{"compound": "Y2Ni3Ge", "space_group": "R-3m", "method": "r²SCAN", "mean atoms-in-molecules (AIM) charge on Y [e]": 1.51, "mean atoms-in-molecules (AIM) charge on Ni [e]": -0.76, "mean atoms-in-molecules (AIM) charge on Ge [e]": -0.74}
{"compound": "Ta7Mn6", "space_group": "R-3m", "method": "r²SCAN", "mean atoms-in-molecules (AIM) charge on Ta [e]": 0.34, "mean atoms-in-molecules (AIM) charge on Mn [e]": -0.39}
{"compound": "CoTaTe2", "space_group": "P2_1/c", "method": "r²SCAN+rVV10", "mean atoms-in-molecules (AIM) charge on Co [e]": -0.26, "mean atoms-in-molecules (AIM) charge on Ta [e]": 1.21, "mean atoms-in-molecules (AIM) charge on Te [e]": -0.47}
{"compound": "Nd(HSeO3)(SeO3)·2H2O", "space_group": "P2_12_12_1", "method": "r²SCAN+rVV10", "mean atoms-in-molecules (AIM) charge on Nd [e]": 2.33, "mean atoms-in-molecules (AIM) charge on H [e]": 0.63, "mean atoms-in-molecules (AIM) charge on Se [e]": 2.09, "mean atoms-in-molecules (AIM) charge on O [e]": -1.21}
{"compound": "Hg3GaAsSCl4", "space_group": "P63mc", "method": "r²SCAN+rVV10", "mean atoms-in-molecules (AIM) charge on Hg [e]": 0.36, "mean atoms-in-molecules (AIM) charge on Ga [e]": 1.64, "mean atoms-in-molecules (AIM) charge on As [e]": 0.21, "mean atoms-in-molecules (AIM) charge on S [e]": -0.47, "mean atoms-in-molecules (AIM) charge on Cl [e]": -0.62}
{"compound": "Co2Rh4Pt3", "space_group": "C2/m", "method": "r²SCAN", "mean atoms-in-molecules (AIM) charge on Co [e]": 0.56, "mean atoms-in-molecules (AIM) charge on Rh [e]": 0.02, "mean atoms-in-molecules (AIM) charge on Pt [e]": -0.40}
{"compound": "Cs2PuCl6", "space_group": "P-3m1", "method": "r²SCAN+U", "mean atoms-in-molecules (AIM) charge on Cs [e]": 0.89, "mean atoms-in-molecules (AIM) charge on Pu [e]": 2.29, "mean atoms-in-molecules (AIM) charge on Cl [e]": -0.68}
{"compound": "Ra2LaTaO6", "space_group": "C2/m", "method": "r²SCAN", "mean atoms-in-molecules (AIM) charge on Ra [e]": 1.62, "mean atoms-in-molecules (AIM) charge on La [e]": 2.10, "mean atoms-in-molecules (AIM) charge on Ta [e]": 3.00, "mean atoms-in-molecules (AIM) charge on O [e]": -1.39}
{"compound": "Mg5AgGa2", "space_group": "Pbam", "method": "r²SCAN", "mean atoms-in-molecules (AIM) charge on Mg [e]": 1.45, "mean atoms-in-molecules (AIM) charge on Ag [e]": -2.44, "mean atoms-in-molecules (AIM) charge on Ga [e]": -2.41}
{"compound": "Ba3Sr2CaS6", "space_group": "C2/m", "method": "r²SCAN+rVV10", "mean atoms-in-molecules (AIM) charge on Ba [e]": 1.44, "mean atoms-in-molecules (AIM) charge on Sr [e]": 1.53, "mean atoms-in-molecules (AIM) charge on Ca [e]": 1.55, "mean atoms-in-molecules (AIM) charge on S [e]": -1.49}
{"compound": "Ta4CrMn", "space_group": "P4/mmm", "method": "r²SCAN", "mean atoms-in-molecules (AIM) charge on Ta [e]": 0.25, "mean atoms-in-molecules (AIM) charge on Cr [e]": -0.29, "mean atoms-in-molecules (AIM) charge on Mn [e]": -0.71}
{"compound": "Ac(HF)(BF4)2F", "space_group": "P21/m", "method": "r²SCAN", "mean atoms-in-molecules (AIM) charge on Ac [e]": 2.58, "mean atoms-in-molecules (AIM) charge on B [e]": 2.53, "mean atoms-in-molecules (AIM) charge on H [e]": 0.77, "mean atoms-in-molecules (AIM) charge on F [e]": -0.84}
{"compound": "Tl2CuSnBr5", "space_group": "Cmc2_1", "method": "r²SCAN+rVV10", "mean atoms-in-molecules (AIM) charge on Tl [e]": 0.68, "mean atoms-in-molecules (AIM) charge on Cu [e]": 0.52, "mean atoms-in-molecules (AIM) charge on Sn [e]": 1.18, "mean atoms-in-molecules (AIM) charge on Br [e]": -0.61}
{"compound": "Ta3Co3C", "space_group": "Fd-3m", "method": "r²SCAN", "mean atoms-in-molecules (AIM) charge on Ta [e]": 1.23, "mean atoms-in-molecules (AIM) charge on Co [e]": -0.53, "mean atoms-in-molecules (AIM) charge on C [e]": -2.12}
{"compound": "NiIrAsO6", "space_group": "P-31c", "method": "r²SCAN+U", "mean atoms-in-molecules (AIM) charge on Ni [e]": 1.44, "mean atoms-in-molecules (AIM) charge on Ir [e]": 2.04, "mean atoms-in-molecules (AIM) charge on As [e]": 2.81, "mean atoms-in-molecules (AIM) charge on O [e]": -1.05}
{"compound": "Y12MgCo5", "space_group": "Immm", "method": "r²SCAN", "mean atoms-in-molecules (AIM) charge on Mg [e]": -1.53, "mean atoms-in-molecules (AIM) charge on Co [e]": -2.05}
{"compound": "LaY9In2", "space_group": "P4/mmm", "method": "r²SCAN", "mean atoms-in-molecules (AIM) charge on La [e]": -0.35, "mean atoms-in-molecules (AIM) charge on Y [e]": 0.57, "mean atoms-in-molecules (AIM) charge on In [e]": -2.26}
{"compound": "Rb2YNp3O12", "space_group": "P-1", "method": "r²SCAN+U", "mean atoms-in-molecules (AIM) charge on Rb [e]": 0.92, "mean atoms-in-molecules (AIM) charge on Y [e]": 2.30, "mean atoms-in-molecules (AIM) charge on Np [e]": 2.91, "mean atoms-in-molecules (AIM) charge on O [e]": -1.07}
{"compound": "Ag2Nb4O7(SeO3)4", "space_group": "P-1", "method": "r²SCAN", "mean atoms-in-molecules (AIM) charge on Ag [e]": 0.75, "mean atoms-in-molecules (AIM) charge on Nb [e]": 2.90, "mean atoms-in-molecules (AIM) charge on Se [e]": 2.14, "mean atoms-in-molecules (AIM) charge on O [e]": -1.14}
{"compound": "Ba2Ni7F18", "space_group": "P-1", "method": "r²SCAN+U", "mean atoms-in-molecules (AIM) charge on Ba [e]": 1.77, "mean atoms-in-molecules (AIM) charge on Ni [e]": 1.49, "mean atoms-in-molecules (AIM) charge on F [e]": -0.78}
{"compound": "La3UO7", "space_group": "Cmcm", "method": "r²SCAN+U", "mean atoms-in-molecules (AIM) charge on La [e]": 2.16, "mean atoms-in-molecules (AIM) charge on U [e]": 2.78, "mean atoms-in-molecules (AIM) charge on O [e]": -1.32}
{"compound": "UNiZn", "space_group": "P-62m", "method": "r²SCAN", "mean atoms-in-molecules (AIM) charge on U [e]": 1.14, "mean atoms-in-molecules (AIM) charge on Ni [e]": -0.91, "mean atoms-in-molecules (AIM) charge on Zn [e]": -0.23}
{"compound": "MgTaF6", "space_group": "C2/m", "method": "r²SCAN", "mean atoms-in-molecules (AIM) charge on Mg [e]": 1.81, "mean atoms-in-molecules (AIM) charge on Ta [e]": 2.84, "mean atoms-in-molecules (AIM) charge on F [e]": -0.78}
{"compound": "Ca2Pt6Sb", "space_group": "C2/m", "method": "r²SCAN", "mean atoms-in-molecules (AIM) charge on Ca [e]": 1.44, "mean atoms-in-molecules (AIM) charge on Pt [e]": -0.60, "mean atoms-in-molecules (AIM) charge on Sb [e]": 0.72}